With LAK, we obtain for PbCdF4 [C2/m] (on the lattice of PbCuF4) a hole eff. mass (directional harmonic avg.) of 3.922 mₑ.
Calculations on lithium trisilicate (Li2Si3O7) [Pbcm, orthorhombic] (+1.6% [100] uniaxial strain) with DFT-HSE06 (remark: doubtful) yield a hole eff. mass (directional harmonic avg.) of 4.115 mₑ.
Calculations on SNF3 [Pnma, orthorhombic] with rev-vdW-DF2 yield a hole eff. mass (directional harmonic avg.) of 3.172 mₑ.
Calculations on C4H20Cl6Ir2O6 [P-1, triclinic] (+0.8% (001) biaxial strain) with HSE06+D3(BJ) (remark: doubtful) yield a hole eff. mass (directional harmonic avg.) of 7.323 mₑ.
With DFT-HSE06, we obtain for Li3WO3H3 [R3] (remark: doubtful) a hole eff. mass (directional harmonic avg.) of 3.549 mₑ.
With DFT-r2SCAN, we obtain for MgPb2Hg2Te5 [Imm2, orthorhombic] a hole eff. mass (directional harmonic avg.) of 0.623 mₑ.
With DFT-PBEsol, we obtain for CuAu-ordered In0.5Ga0.5P (-2.4% (001) biaxial strain) a hole eff. mass (directional harmonic avg.) of 0.168 mₑ, an elastic strain energy of 9.588 meV atom⁻¹ and an average in-plane stress (σxx + σyy)/2 (tensile > 0) of -2.853 GPa.
Measurements on Se (trigonal, P3121) find a hole mass of 1.4 m_e (density-of-states). Calculations on rhombohedral Se [R-3] with rev-vdW-DF2 yield a hole eff. mass (directional harmonic avg.) of 0.583 mₑ.
Calculations on SnGeTe3 [P2_1/c, monoclinic] with r2SCAN+rVV10 (remark: doubtful) yield a hole eff. mass (directional harmonic avg.) of 0.570 mₑ.
Calculations on C4H10N2O4 [Pccn, orthorhombic] with HSE06+D3(BJ) (remark: doubtful) yield a hole eff. mass (directional harmonic avg.) of 3.143 mₑ.
With r2SCAN+D3(BJ), we obtain for C6H14P4O4Te2 [P-1, triclinic] ((001) biaxial strain, ε∥ = +2.4%, ε⊥ = 0) (remark: doubtful) a hole eff. mass (directional harmonic avg.) of 2.729 mₑ.
Calculations on Pb2SnSiP4 [I-4] with DFT (LDA) (remark: doubtful: it relaxed to a cell whose proportions differ from the given one's by over 8%) yield a hole eff. mass (directional harmonic avg.) of 0.560 mₑ, a c11 of 121.5 GPa, a c12 of 65.14 GPa, a c13 of 41.10 GPa and a c33 of 42.93 GPa.
Calculations on C10H6F6N2O2 [P-1, triclinic] with DFT (LDA) (remark: doubtful) yield a hole eff. mass (directional harmonic avg.) of 6.589 mₑ.
With DFT-r2SCAN, we obtain for H4SnNCl3 [R3, rhombohedral] a hole eff. mass (directional harmonic avg.) of 0.432 mₑ.
Calculations on C2N2Te3 [Pnma, orthorhombic] with DFT (LDA) (remark: doubtful) yield a hole eff. mass (directional harmonic avg.) of 0.769 mₑ.
Calculations on zinc-blende SiGe [F-43m] (+1% uniaxial strain along [001]) with rSCAN yield a hole eff. mass (directional harmonic avg.) of 0.160 mₑ, an elastic strain energy of 0.801 meV atom⁻¹ and a longitudinal stress in uniaxial tension (+) or compression (−) of 1.233 GPa.
Calculations on SrMg4O5 [C2/m] (+3% biaxial strain in the (001) plane) with DFT-PBEsol yield a hole eff. mass (directional harmonic avg.) of 0.856 mₑ, an elastic strain energy of 11.34 meV atom⁻¹ and an average in-plane stress (σxx + σyy)/2 (tensile > 0) of 5.297 GPa.
With optB88-vdW, we obtain for lead(II,IV) oxide (Pb3O4) [Pbam, orthorhombic] (-0.5% (001) biaxial strain) a hole eff. mass (directional harmonic avg.) of 0.722 mₑ.
Calculations on ScHfNO2 [I2_12_12_1, orthorhombic] (+1% (001) biaxial strain) with DFT-r2SCAN yield a hole eff. mass (directional harmonic avg.) of 0.960 mₑ, an elastic strain energy of 3.062 meV atom⁻¹ and an average in-plane stress (σxx + σyy)/2 (tensile > 0) of 4.240 GPa.
With SCAN+rVV10, we obtain for Al4SnSb2Se [I-42m, tetragonal] a hole eff. mass (directional harmonic avg.) of 0.268 mₑ.
Calculations on Cs4AuI2Cl [P-1, triclinic] (fixed Rb4AuI2Cl cell) with DFT-r2SCAN (remark: doubtful) yield a hole eff. mass (directional harmonic avg.) of 2.119 mₑ.
Calculations on barium metaniobate (BaNb2O6) [Pmma, orthorhombic] (-1.2% (001) biaxial strain) with DFT-r2SCAN yield a hole eff. mass (directional harmonic avg.) of 1.905 mₑ, an elastic strain energy of 4.620 meV atom⁻¹ and an average in-plane stress (σxx + σyy)/2 (tensile > 0) of -4.150 GPa.
Calculations on strontium tungstate (SrWO4) [P2/c, monoclinic] (+1.5% [001] uniaxial strain) with mBEEF yield a hole eff. mass (directional harmonic avg.) of 2.019 mₑ.
With rVV10, we obtain for C4H10Cl2N10Zn [C2/c, monoclinic] ((001) biaxial strain, ε∥ = +3.6%, ε⊥ = 0) (remark: doubtful) a hole eff. mass (directional harmonic avg.) of 8.809 mₑ.
Calculations on carbon dioxide (CO2) [Cmce, orthorhombic] (pressurized to 1 GPa) with rVV10 yield a hole eff. mass (directional harmonic avg.) of 2.521 mₑ.
Calculations on zircon-type ytterbium arsenate (-3% [001] uniaxial strain) with DFT-PBEsol (remark: 4f levels left out) yield a hole eff. mass (directional harmonic avg.) of 2.536 mₑ, an elastic strain energy of 10.91 meV atom⁻¹ and a longitudinal stress in uniaxial tension (+) or compression (−) of -9.293 GPa.
Calculations on CsRbNiF5 [Imm2, orthorhombic] with DFT-r2SCAN (remark: doubtful) yield a hole eff. mass (directional harmonic avg.) of 6.399 mₑ.
With DFT-PBEsol, we obtain for La2ScInO6 [P2_1/c, monoclinic] (pressurized to 9 GPa) (remark: doubtful) a hole eff. mass (directional harmonic avg.) of 1.296 mₑ.
Calculations on Al2SSe2 [I4_1md, tetragonal] (uniaxial [110] strain of -3.6%, laterally clamped) with DFT-PBEsol yield a hole eff. mass (directional harmonic avg.) of 0.505 mₑ, an elastic strain energy of 4.911 meV atom⁻¹ and a longitudinal stress in uniaxial tension (+) or compression (−) of -1.486 GPa.
Calculations on C13H6S12 [P-1, triclinic] (pressurized to 0.5 GPa) with rVV10 yield a hole eff. mass (directional harmonic avg.) of 1.079 mₑ.
With r2SCAN+rVV10, we obtain for magnesium indium sulfide (MgIn2S4) [R-3m, rhombohedral] a hole eff. mass (directional harmonic avg.) of 0.974 mₑ.
With DFT-r2SCAN, we obtain for PbMg2Se2Te [Immm, orthorhombic] (+2.25% [001] uniaxial strain) a hole eff. mass (directional harmonic avg.) of 0.148 mₑ, an elastic strain energy of 3.498 meV atom⁻¹ and a longitudinal stress in uniaxial tension (+) or compression (−) of 1.922 GPa.